* CdPSSe2, isolated sheet: DFT-LDA ionization potential 5.7 eV
* GaMgNO (Pca2_1, orthorhombic), (100) slab, slab thickness = 8.4 Å: DFT (r2SCAN) ionization potential 5.2 eV
* CaIrO3-type magnesium metasilicate, (110) slab, slab thickness = 10.3 Å: HISS ionization potential 7.8 eV
* Se2Te, Cl_{Se} in a sheet, substitution level 1/24: DFT (r2SCAN) (remark: doubtful) ionization potential 5.4 eV